Calculated properties

At the r²SCAN level, the self-adatom on the (100) surface of face-centered cubic rhodium (ideal unreconstructed surface, larger cell, N_sites = 175) (remark: this method missed its lab check; may include the magnetism of the slab's underside; uses lower magnetic states in which it wasn't relaxed) shows a barrier height for migration of 0.93 eV.
At the r²SCAN level, Ti_Si-V_Si pair in Ti₅Si₃ [P6₃/mcm, No. 193] (remark: this method missed its lab check on diffusion in compounds; a lower path may exist; uses lower magnetic states in which it wasn't relaxed) shows a migration barrier in the basal plane of 3.47 eV, an activation energy for diffusion in the basal plane (formation + migration), stoichiometric crystal at 300 °C of 6.93 eV and a migration energy in the basal plane, referenced to the lowest-energy metastable state on the migration path of 3.42 eV.
According to r²SCAN, diffusion of Ir-site Ag via Ir vacancies in Ir (path: the lowest for long-range travel) has a barrier height for migration of 2.70 eV.
At the RPBE on r2SCAN geometries level, Sn diffusion via vacancies in Ti₂N [P4₂/mnm, No. 136] (replacing titanium, with a titanium-site vacancy as its partner) (remark: not checked against measurements; activation energies built on it missed their lab check) shows a migration energy along [001] of 2.44 eV, an upper limit on the migration energy for diffusion in all three dimensions of 2.86 eV and a maximum saddle-point energy of the dopant-moving jumps, with the lowest dopant–vacancy pair as zero of 2.40 eV.
According to r²SCAN, Mo migration by the interstitial mechanism in TaSi2 [P6222] (remark: not checked against measurements) has a 3D migration barrier of 1.11 eV and a formation energy of the highest transition state for Mo migration, referenced to bulk Mo of 6.25 eV.
According to r²SCAN, migration of the Al interstitial in HfSiO₄ [I4₁/amd, No. 141] (path: the lowest for long-range travel along one line, charge +3) (remark: not checked against measurements) has a barrier height for migration of 0.53 eV, a migration volume (positive if pressure raises the barrier) of 2.5 Å^3, a strain derivative of the migration barrier for biaxial strain in the (001) plane (tensile positive) of -82 meV/% and a slope of the hopping barrier versus tensile strain for uniaxial loading along [100] of -39 meV/%.
At the RPBE level, Taᵢ in Ta₂Si [I4/mcm, No. 140] (remark: the same calculation in r2SCAN missed its lab check on diffusion in compounds; its lowest form is Ta on Si's site plus Si interstitial) shows a migration barrier in the basal plane of 1.55 eV, an activation energy for diffusion in the basal plane (formation + migration), stoichiometric crystal at 300 °C of 8.50 eV, a migration energy in the basal plane, referenced to the lowest-energy metastable state on the migration path of 0.74 eV, a migration barrier along c of 1.47 eV, a defect formation energy plus migration barrier along the c axis, stoichiometric crystal at 300 °C of 8.41 eV and a migration energy along c, referenced to the lowest-energy metastable state on the migration path of 0.66 eV.
According to r²SCAN, migration of the Mn interstitial in TiC [Fm3̄m, No. 225] (remark: not checked against measurements) has a 3D migration barrier of 0.86 eV and a formation energy of the highest transition state for Mn migration, referenced to bulk Mn of 7.15 eV.
At the r²SCAN level, diffusion of the Co self-interstitial along the Σ3 (112)[1-10] symmetric tilt grain boundary in fluorite CoSi2 (remark: not checked against measurements; not relaxed in its magnetic state) shows a migration barrier along [11̄0] of 1.83 eV.
At the RPBE on r2SCAN geometries level, Ag migration by the interstitial mechanism in MoN [Pnma] (axes b < c < a) (remark: not checked against measurements; the perfect host can distort, which makes this less sure) shows a migration energy along [010] of 2.66 eV, a migration barrier within the (001) plane of 3.20 eV, a 3D migration barrier of 2.97 eV, a formation energy of the highest transition state for Ag migration, referenced to bulk Ag of 11.83 eV, a true interstitial energy above the ground-state configuration on a host lattice site of 2.01 eV and a diffusion barrier between interstitial sites, excluding paths that rest on a host atom's site of 1.19 eV.
At the r²SCAN level, Si on Hf's site paired with one Hf vacancy in Hf2Si [I4/mcm] (remark: this method missed its lab check on diffusion in compounds; a lower path may exist) shows a migration barrier in the basal plane of 2.72 eV and an activation energy for diffusion in the basal plane (formation + migration), stoichiometric crystal at 300 °C of 8.68 eV.
At the PBEsol level, Zn migration by the interstitial mechanism in 3C-SiC [F-43m] (path: the lowest for long-range travel, charge +2) (remark: not checked against measurements) shows a barrier height for migration of 1.76 eV, a migration volume (positive if pressure raises the barrier) of 1.1 Å^3, a strain derivative of the migration barrier for biaxial strain in the (001) plane (tensile positive) of -21 meV/%, a (∂E_m/∂ε)_min over orientations, uniaxial stress along [110], tension positive of -50 meV/% and a highest change in migration barrier per unit tensile strain over all orientations, uniaxial stress along [110] of 28 meV/%.
At the RPBE level, the Al monovacancy on the Al termination of D022-type Al₃Ta(101) (unreconstructed surface, lowest-energy termination) (remark: the same calculation in r2SCAN missed its lab check on pure metals' adatoms; this ideal face wouldn't be stable in equilibrium) shows a migration barrier along [010] of 0.63 eV, an E_a of diffusion ∥ [010], formation energy included, stoichiometric crystal at 300 °C of 0.91 eV, a migration barrier across [010] of 0.92 eV and a sum of formation and migration energies for diffusion across [010], stoichiometric composition at 300 °C of 1.20 eV.
At the RPBE level, V_Ca in Al₄Ca [I4/mmm, No. 139] (remark: the same calculation in r2SCAN missed its lab check on diffusion in compounds; a lower path may exist) shows a migration barrier in the basal plane of 2.59 eV and an activation energy for diffusion in the basal plane (formation + migration), stoichiometric crystal at 300 °C of 3.04 eV.
According to HSE06 on r2SCAN geometries, Co diffusion via vacancies in TiN [Fm3̄m, No. 225] (replacing titanium, with a titanium-site vacancy as its partner) (remark: not checked against measurements; a hybrid on so coarse a k-mesh is unreliable in a metal; activation energies built on it missed their lab check) has a 3D migration barrier of 3.14 eV.
According to PBEsol, the Cu adatom on Al/Cu-terminated D513 Cu2Al3(11-20) (ideal cut) (remark: the same calculation in r2SCAN missed its lab check on pure metals' adatoms; this ideal face wouldn't be stable in equilibrium; the path runs obliquely to this direction) has a migration barrier along [001] of 1.65 eV and a migration barrier across [001] of 1.65 eV.